First-principles data

Compound  Space group  Case  Method  Remark  Result
Nb4N3  No. 139  titanium diffusion via vacancies, on Nb's site, paired with a vacancy of Nb  RPBE on r²SCAN geometries  not checked against measurements; activation energies built on it missed their lab check  in-plane migration barrier, (001) plane 3.24 eV; upper-bound activation energy for migration in three dimensions 3.92 eV; highest transition-state energy among the impurity hops, referenced to the ground-state impurity–vacancy complex 3.24 eV
W  No. 229  calcium diffusion via vacancies, on W's site, paired with a vacancy of W  optB86b-vdW on r²SCAN geometries  not checked against measurements  migration energy for three-dimensional diffusion 1.88 eV; highest transition-state energy among the impurity hops, referenced to the ground-state impurity–vacancy complex 0.40 eV; Eb(solute–vacancy), with Eb > 0 for attraction 0.45 eV
diffusion of the pair of substitutional O and a vacancy on N sites along the Σ5 (001) twist grain boundary in rock-salt TiN  -  -  RPBE  not checked against measurements  diffusion barrier along [310] 2.48 eV; diffusion barrier along [-130] 2.48 eV; lowest-direction migration energy relative to bulk -0.53 eV; migration barrier in the easiest direction minus the bulk's, plus the segregation energy -2.15 eV
VN  P-6m2  Mn migration by the vacancy mechanism, on N's site, paired with a vacancy of N  PBEsol on r²SCAN geometries  not checked against measurements; a lower path may be missing; activation energies built on it missed their lab check  in-plane migration barrier, (001) plane 3.26 eV; upper-bound activation energy for migration in three dimensions 4.27 eV; highest transition-state energy among the impurity hops, referenced to the ground-state impurity–vacancy complex 1.67 eV